Computed values

Calculations on LaPt2Zn3 (space group No. 191) with DFT (PBEsol) yield a resistivity ρ at 300 K of 12 uOhm cm. With DFT (r2SCAN), we obtain for BaAuZn2 (space group R3m) (on the lattice of BaCuZn2) a resistivity ρ at 300 K of 26 uOhm cm. With DFT (r2SCAN), we obtain for RhGe2 (space group No. 58) a resistivity ρ at 300 K of 25 uOhm cm. With DFT (PBEsol), we obtain for MgCuAl (space group Cmcm) a resistivity ρ at 300 K of 8 uOhm cm. Calculations on MoNiAl2 (space group Fm-3m) with DFT (PBEsol) yield a resistivity ρ at 300 K of 27 uOhm cm. With DFT (PBEsol), we obtain for V3Nb (space group No. 123) (remark: doubtful) a resistivity ρ at 300 K of 33 uOhm cm. With DFT (PBEsol), we obtain for LaRuIrGa2 (space group No. 119) a resistivity ρ at 300 K of 47 uOhm cm. Measurements on Mo (Im-3m) find a resistivity of 5.17 μΩ cm (273 K). With DFT (PBEsol), we obtain for body-centered cubic molybdenum a resistivity ρ at 300 K of 5 uOhm cm. Calculations on Zr2AuZn (space group No. 25) with DFT (PBEsol) yield a resistivity ρ at 300 K of 48 uOhm cm. Calculations on Ca2Si3 (space group Immm) with DFT (r2SCAN) yield a resistivity ρ at 300 K of 28 uOhm cm. With DFT (PBEsol), we obtain for Cd5Ag (space group P-6m2) (on the lattice of Au5Ag) a resistivity ρ at 300 K of 4 uOhm cm. Calculations on Pt5SnSi (space group No. 123) with DFT (r2SCAN) yield a resistivity ρ at 300 K of 18 uOhm cm. Calculations on NbWAl (space group Imma) with DFT (r2SCAN) yield a resistivity ρ at 300 K of 48 uOhm cm. Calculations on ScCu2Si2 (space group No. 139) with DFT (PBEsol) yield a resistivity ρ at 300 K of 10 uOhm cm. Calculations on Zn2MgAl2 (space group No. 139) with DFT (PBEsol) yield a resistivity ρ at 300 K of 8 uOhm cm. Calculations on LaZrCu2Sb2 (space group No. 164) with DFT (r2SCAN) yield a resistivity ρ at 300 K of 58 uOhm cm. With DFT (r2SCAN), we obtain for Zr4InO2S (space group No. 187) a resistivity ρ at 300 K of 167 uOhm cm. Calculations on AgRu2 (space group No. 194) with DFT (PBEsol) yield a resistivity ρ at 300 K of 25 uOhm cm. With DFT (PBEsol), we obtain for Sc2InAlC (space group No. 123) a resistivity ρ at 300 K of 28 uOhm cm. With DFT (PBEsol), we obtain for Ti2VAlC2 (space group No. 156) (using the Ti2NbAlC2 cell parameters) (remark: doubtful) a resistivity ρ at 300 K of 42 uOhm cm. Calculations on antiperovskite La3InO (space group Pm-3m) with DFT (PBEsol) yield a resistivity ρ at 300 K of 21 uOhm cm. Calculations on La2PtNiB2N2 (space group No. 115) with DFT (r2SCAN) yield a resistivity ρ at 300 K of 35 uOhm cm. Calculations on VMoSi4 (space group No. 12) (using the TaMoSi4 cell parameters) with DFT (r2SCAN) yield a resistivity ρ at 300 K of 23 uOhm cm. With DFT (PBEsol), we obtain for PdAgN2 (space group No. 194) (remark: doubtful) a resistivity ρ at 300 K of 126 uOhm cm.